DFT results

- AlGaSe3 (Cc): PBEsol+D3(BJ) directional harmonic mean hole mass ⟨1/m_h*⟩⁻¹ 0.522 m₀
- ordered Al2Se1.5S1.5 (Cm): r²SCAN+rVV10 directional harmonic mean hole mass ⟨1/m_h*⟩⁻¹ 0.820 m₀, E_mix (ref. Al2S3 and Al2Se3, both Cmc21) 14.34 meV per atom
- Sb2SSe2 (R-3m): TASK directional harmonic mean hole mass ⟨1/m_h*⟩⁻¹ 0.254 m₀
- BSi2P (I-42d): DFT-r2SCAN directional harmonic mean hole mass ⟨1/m_h*⟩⁻¹ 0.285 m₀, VRH shear modulus G 106.7 GPa, Hill-averaged Young's modulus 249.7 GPa, c11 236.6 GPa, c12 71.76 GPa, c13 71.12 GPa
- CaOCl (C2/m): r²SCAN+D3(BJ) (remark: doubtful) directional harmonic mean hole mass ⟨1/m_h*⟩⁻¹ 2.435 m₀
- ScInS3 (Cmc2_1), two-dimensional crystal, 2 layers: DFT (LDA) directional harmonic mean hole mass ⟨1/m_h*⟩⁻¹ 1.069 m₀
- ZnSiO3 (zinc metasilicate) (Pnma): TASK directional harmonic mean hole mass ⟨1/m_h*⟩⁻¹ 1.929 m₀
- ScIn3GaN5 (Imm2): DFT-r2SCAN directional harmonic mean hole mass ⟨1/m_h*⟩⁻¹ 0.658 m₀
- AlOCl (aluminium oxychloride) (Pca2_1), two-dimensional crystal, 2 layers: rVV10 directional harmonic mean hole mass ⟨1/m_h*⟩⁻¹ 1.382 m₀
- SrH2S2 (P-3m1), two-dimensional crystal, 1 layer: BEEF-vdW directional harmonic mean hole mass ⟨1/m_h*⟩⁻¹ 0.919 m₀
- ordered Mg0.5Cd0.5Se (P-4m2): DFT-r2SCAN directional harmonic mean hole mass ⟨1/m_h*⟩⁻¹ 0.420 m₀, E_mix (ref. CdSe and MgSe, both F-43m) 1.733 meV per atom
- CsPbTlBr6 (P312): DFT-PBEsol (remark: doubtful) directional harmonic mean hole mass ⟨1/m_h*⟩⁻¹ 6.126 m₀
- Ag2AlGaSe4 (Pc): r²SCAN+SOC directional harmonic mean hole mass ⟨1/m_h*⟩⁻¹ 0.367 m₀
- BiGaO3 (Pmc2_1): DFT-r2SCAN directional harmonic mean hole mass ⟨1/m_h*⟩⁻¹ 1.080 m₀
- BaPbCr2O8 (I-4): DFT-PBEsol directional harmonic mean hole mass ⟨1/m_h*⟩⁻¹ 1.727 m₀, E_mix (ref. BaCrO4 and PbCrO4, both I41/a) 8.311 meV per atom
- CaZnO2 (P3_121): DFT-r2SCAN directional harmonic mean hole mass ⟨1/m_h*⟩⁻¹ 3.558 m₀
- NaAgCd2In2S6 (Pm): vdW-DF-C09 directional harmonic mean hole mass ⟨1/m_h*⟩⁻¹ 0.387 m₀
- BaSrAl4O8 (P1): DFT (LDA) (remark: doubtful) directional harmonic mean hole mass ⟨1/m_h*⟩⁻¹ 5.127 m₀
- BaBi2O6 (Fddd): DFT-PBEsol directional harmonic mean hole mass ⟨1/m_h*⟩⁻¹ 2.045 m₀
- In3Al2NP4 (Cm): DFT-r2SCAN (remark: doubtful) directional harmonic mean hole mass ⟨1/m_h*⟩⁻¹ 0.254 m₀
- Mg6SSe5 (C2/m): DFT-r2SCAN directional harmonic mean hole mass ⟨1/m_h*⟩⁻¹ 0.423 m₀, VRH shear modulus G 48.43 GPa, Hill-averaged Young's modulus 117.8 GPa, Poisson's ratio (Hill) 0.216, longitudinal wave speed c_L in a polycrystal 5.793 km/s, speed of sound (shear waves, polycrystal) 3.487 km/s
- K2SBr5Cl (I4mm): DFT-r2SCAN (remark: doubtful) directional harmonic mean hole mass ⟨1/m_h*⟩⁻¹ 1.031 m₀
- Ti2RuNiSb2 (I-42d): TASK directional harmonic mean hole mass ⟨1/m_h*⟩⁻¹ 0.647 m₀
- NiO2 (nickel dioxide) (R-3m): r²SCAN+D3(BJ) (remark: doubtful) directional harmonic mean hole mass ⟨1/m_h*⟩⁻¹ 3.571 m₀